We ran DFT (r2SCAN) on Ho2CoIn8 intermetallic (P4/mmm) and found that its plasma frequency ω_p is 4.20 eV, its Fermi-surface rms average of v_F is 6.29 ×10⁵ m/s, its ρλ is 19.0 ×10⁻¹⁶ Ω m², its ω_p,min is 2.95 eV, its largest principal plasma frequency is 4.70 eV and its best-axis ρλ is 15.6 ×10⁻¹⁶ Ω m².

We ran DFT (r2SCAN) on CrPt6Zn (P4/mmm) and found that its plasma frequency ω_p is 3.83 eV, its Fermi-surface rms average of v_F is 2.47 ×10⁵ m/s, its ρλ is 10.4 ×10⁻¹⁶ Ω m², its ω_p,min is 3.20 eV, its largest principal plasma frequency is 4.11 eV and its best-axis ρλ is 9.03 ×10⁻¹⁶ Ω m².

When YScAs2 (P4/mmm) is calculated with DFT (r2SCAN), the plasma frequency ω_p is 1.93 eV, the Fermi-surface rms average of v_F is 5.91 ×10⁵ m/s, the ρλ is 81.5 ×10⁻¹⁶ Ω m², the ω_p,min is 1.83 eV, the largest principal plasma frequency is 2.11 eV and the best-axis ρλ is 70.1 ×10⁻¹⁶ Ω m².

We ran DFT (r2SCAN) on Zr4Rh3Pt intermetallic (Pm) and found that its plasma frequency ω_p is 3.10 eV, its Fermi-surface rms average of v_F is 2.95 ×10⁵ m/s, its ρλ is 16.5 ×10⁻¹⁶ Ω m², its ω_p,min is 2.87 eV, its largest principal plasma frequency is 3.30 eV and its best-axis ρλ is 15.1 ×10⁻¹⁶ Ω m².

We ran DFT (r2SCAN) on rock-salt NbC (Fm-3m) and found that its plasma frequency ω_p is 7.71 eV, its Fermi-surface rms average of v_F is 8.56 ×10⁵ m/s and its ρλ is 7.13 ×10⁻¹⁶ Ω m².

We ran DFT (r2SCAN) on PdRhTiSe4 (Cm) and found that its plasma frequency ω_p is 2.70 eV, its Fermi-surface rms average of v_F is 3.17 ×10⁵ m/s, its ρλ is 23.4 ×10⁻¹⁶ Ω m², its ω_p,min is 2.04 eV, its largest principal plasma frequency is 3.06 eV and its best-axis ρλ is 20.1 ×10⁻¹⁶ Ω m².

When HfGe (hafnium germanide) (P63/mmc) is calculated with DFT (r2SCAN), the plasma frequency ω_p is 2.77 eV, the Fermi-surface rms average of v_F is 6.95 ×10⁵ m/s, the ρλ is 46.2 ×10⁻¹⁶ Ω m², the ω_p,min is 2.52 eV, the largest principal plasma frequency is 3.23 eV and the best-axis ρλ is 36.1 ×10⁻¹⁶ Ω m².

We ran DFT (r2SCAN) on Sc3ZnN (scandium zinc nitride) (Pm-3m) and found that its plasma frequency ω_p is 0.61 eV, its Fermi-surface rms average of v_F is 1.15 ×10⁵ m/s and its ρλ is 170 ×10⁻¹⁶ Ω m².

When RbPu3O9 (rubidium plutonium oxide) (P-1) is calculated with r2SCAN+U, the plasma frequency ω_p is 1.52 eV, the Fermi-surface rms average of v_F is 5.03 ×10⁵ m/s, the ρλ is 107 ×10⁻¹⁶ Ω m², the ω_p,min is 0.10 eV, the largest principal plasma frequency is 2.62 eV and the best-axis ρλ is 36.0 ×10⁻¹⁶ Ω m².

When Co2RhPd intermetallic (P4/mmm) is calculated with DFT (r2SCAN), the plasma frequency ω_p is 6.61 eV, the Fermi-surface rms average of v_F is 5.46 ×10⁵ m/s, the ρλ is 7.49 ×10⁻¹⁶ Ω m², the ω_p,min is 6.12 eV, the largest principal plasma frequency is 6.84 eV and the best-axis ρλ is 6.46 ×10⁻¹⁶ Ω m².

We ran DFT (r2SCAN) on AuGa2 intermetallic (Fm-3m) and found that its plasma frequency ω_p is 7.89 eV, its Fermi-surface rms average of v_F is 12.5 ×10⁵ m/s and its ρλ is 10.4 ×10⁻¹⁶ Ω m².

When Y6Ru2Cu (Immm) is calculated with DFT (r2SCAN), the plasma frequency ω_p is 1.63 eV, the Fermi-surface rms average of v_F is 1.75 ×10⁵ m/s, the ρλ is 34.6 ×10⁻¹⁶ Ω m², the ω_p,min is 1.34 eV, the largest principal plasma frequency is 1.79 eV and the best-axis ρλ is 29.8 ×10⁻¹⁶ Ω m².

When Ag7Au3Zn intermetallic (P3m1) is calculated with DFT (r2SCAN), the plasma frequency ω_p is 5.45 eV, the Fermi-surface rms average of v_F is 9.02 ×10⁵ m/s, the ρλ is 15.9 ×10⁻¹⁶ Ω m², the ω_p,min is 5.38 eV, the largest principal plasma frequency is 5.60 eV and the best-axis ρλ is 14.7 ×10⁻¹⁶ Ω m².

When BaRh2In2 (P4/nmm) is calculated with DFT (r2SCAN), the plasma frequency ω_p is 2.95 eV, the Fermi-surface rms average of v_F is 4.26 ×10⁵ m/s, the ρλ is 26.0 ×10⁻¹⁶ Ω m², the ω_p,min is 2.11 eV, the largest principal plasma frequency is 3.29 eV and the best-axis ρλ is 20.7 ×10⁻¹⁶ Ω m².

When Ag3RuF8 (silver ruthenium fluoride) (C222) is calculated with DFT (r2SCAN), the plasma frequency ω_p is 0.45 eV, the Fermi-surface rms average of v_F is 1.28 ×10⁵ m/s, the ρλ is 361 ×10⁻¹⁶ Ω m², the ω_p,min is 0.04 eV, the largest principal plasma frequency is 0.75 eV and the best-axis ρλ is 136 ×10⁻¹⁶ Ω m².

When SrY4Rh5 intermetallic (P4/mmm) is calculated with DFT (r2SCAN), the plasma frequency ω_p is 4.34 eV, the Fermi-surface rms average of v_F is 5.97 ×10⁵ m/s, the ρλ is 17.4 ×10⁻¹⁶ Ω m², the ω_p,min is 4.00 eV, the largest principal plasma frequency is 4.95 eV and the best-axis ρλ is 14.4 ×10⁻¹⁶ Ω m².

We ran r2SCAN+rVV10 on monoclinic Cr5Te8 (C2/m) and found that its plasma frequency ω_p is 2.33 eV, its Fermi-surface rms average of v_F is 4.27 ×10⁵ m/s, its ρλ is 41.7 ×10⁻¹⁶ Ω m², its ω_p,min is 2.23 eV, its largest principal plasma frequency is 2.52 eV and its best-axis ρλ is 34.1 ×10⁻¹⁶ Ω m².

We ran DFT (r2SCAN) on Au4In3Sb3 (P3m1) and found that its plasma frequency ω_p is 4.49 eV, its Fermi-surface rms average of v_F is 7.44 ×10⁵ m/s, its ρλ is 19.4 ×10⁻¹⁶ Ω m², its ω_p,min is 4.24 eV, its largest principal plasma frequency is 4.61 eV and its best-axis ρλ is 18.1 ×10⁻¹⁶ Ω m².

We ran DFT (r2SCAN) on Ba2Cu3O6 (Fmmm) and found that its plasma frequency ω_p is 0.65 eV, its Fermi-surface rms average of v_F is 0.65 ×10⁵ m/s, its ρλ is 82.3 ×10⁻¹⁶ Ω m², its ω_p,min is 0.52 eV, its largest principal plasma frequency is 0.84 eV and its best-axis ρλ is 57.2 ×10⁻¹⁶ Ω m².

When IrPdZn4 intermetallic (C2/m) is calculated with DFT (r2SCAN), the plasma frequency ω_p is 6.16 eV, the Fermi-surface rms average of v_F is 8.20 ×10⁵ m/s, the ρλ is 11.0 ×10⁻¹⁶ Ω m², the ω_p,min is 5.26 eV, the largest principal plasma frequency is 6.89 eV and the best-axis ρλ is 9.14 ×10⁻¹⁶ Ω m².

We ran DFT (r2SCAN) on FePt2 intermetallic (Immm) and found that its plasma frequency ω_p is 6.11 eV, its Fermi-surface rms average of v_F is 5.97 ×10⁵ m/s, its ρλ is 9.18 ×10⁻¹⁶ Ω m², its ω_p,min is 5.25 eV, its largest principal plasma frequency is 7.53 eV and its best-axis ρλ is 5.81 ×10⁻¹⁶ Ω m².

When Sc4PdZnGa2 intermetallic (R-3m) is calculated with DFT (r2SCAN), the plasma frequency ω_p is 3.25 eV, the Fermi-surface rms average of v_F is 4.13 ×10⁵ m/s, the ρλ is 20.3 ×10⁻¹⁶ Ω m², the ω_p,min is 3.18 eV, the largest principal plasma frequency is 3.38 eV and the best-axis ρλ is 19.0 ×10⁻¹⁶ Ω m².

When Ba2NiP2 (barium nickel phosphide) (C2/m) is calculated with r2SCAN+rVV10, the plasma frequency ω_p is 1.91 eV, the Fermi-surface rms average of v_F is 2.41 ×10⁵ m/s, the ρλ is 38.5 ×10⁻¹⁶ Ω m², the ω_p,min is 0.94 eV, the largest principal plasma frequency is 2.95 eV and the best-axis ρλ is 19.2 ×10⁻¹⁶ Ω m².

We ran DFT (r2SCAN) on Sr3Ca2Pt2 intermetallic (C2/m) and found that its plasma frequency ω_p is 2.05 eV, its Fermi-surface rms average of v_F is 4.12 ×10⁵ m/s, its ρλ is 52.2 ×10⁻¹⁶ Ω m², its ω_p,min is 1.68 eV, its largest principal plasma frequency is 2.37 eV and its best-axis ρλ is 44.4 ×10⁻¹⁶ Ω m².